Computed values

NbNaS₂ (space group P6₃/mmc) by DFT (r2SCAN) => lowest q = 0 optical phonon frequency ν_opt (minus sign if imaginary) 55.58 cm⁻¹